Computed values

formula	system	theory	remark	shift of the vacuum level from the unmodified surface, relative to the potential deep in the slab [eV]
dimer-reconstructed Si(100)-(2×1) surface, each dimer atom capped by one H, after uptake of 2.5 HCl nm⁻²	1.18 nm² supercell	HSE06//r2SCAN+rVV10	a rebuilt layer, which a real surface needn't reach; r2SCAN+rVV10 missed its lab check on level shifts	0.40
fluorinated bixbyite In2O3(111), with 3.4 bridging F per nm², after adsorbing 3.4 HF per nm²	1.78 nm² cell	HSE06//r2SCAN+rVV10	a rebuilt layer, which a real surface needn't reach	0.22
a rearranged form of amorphous Al2O3 with F, after adsorbing 7.2 HF per nm²	1.11 nm² cell	r2SCAN+rVV10	a rebuilt layer, which a real surface needn't reach; one patch of a glass that a learned potential made	-0.20
surface obtained from bare rutile TiO2(110) by removing 3.5 O per nm² and incorporating 2 Cl for every O lost	1.15 nm² supercell	HSE06//r2SCAN+rVV10	sensitive to the slab's thickness	1.11
initially clean monoclinic HfO2(-111) with 6.9 O per nm² each replaced by 2 Br	1.31 nm² supercell	rev-vdW-DF2//r2SCAN+rVV10	a rebuilt layer, which a real surface needn't reach	1.80
initially pristine wurtzite ZnO(10-10) with HBr adsorbed at 8.9 nm⁻²	1.34 nm² supercell	r2SCAN+rVV10	a rebuilt layer, which a real surface needn't reach	1.34
4H-SiC(0001), with one H on each top Si atom, after adsorbing 4.1 HF per nm²	0.98 nm² cell	r2SCAN+rVV10	a rebuilt layer, which a real surface needn't reach; on the hexagonally stacked one of this polytype's two terraces; this method missed its lab check on level shifts	0.40
hydroxylated monoclinic ZrO2(-111), with 4.5 bridging OH per nm², after replacing 0.8 OH per nm² by Cl	1.33 nm² cell	HSE06//r2SCAN+rVV10	-	0.31
hydroxylated α-cristobalite SiO2(101) with 4.9 single silanols per nm², after adsorption of 3.7 HF per nm²	1.63 nm² supercell	rev-vdW-DF2//r2SCAN+rVV10	-	0.55
initially bare Ge(100), with buckled dimers (p(2×2)), after adsorbing 0.8 HF per nm²	1.28 nm² cell	RPBE//r2SCAN+rVV10	r2SCAN+rVV10 missed its lab check on level shifts	0.29
originally adsorbate-free diamond(100) with rows of non-buckled dimers in 2×1 order, with 7.9 F nm⁻² added by adsorption	1.01 nm² supercell	HSE06//r2SCAN+rVV10	r2SCAN+rVV10 missed its lab check on level shifts; r2SCAN+rVV10's magnetism here may be an artefact	1.08
Si0.5Ge0.5(100)-(2×1) with one Cl per dimer atom, after substituting F for 6.5 Cl per nm²	1.23 nm² supercell	HSE06//r2SCAN+rVV10	a rebuilt layer, which a real surface needn't reach; one random arrangement of the alloy; r2SCAN+rVV10 missed its lab check on level shifts	-0.54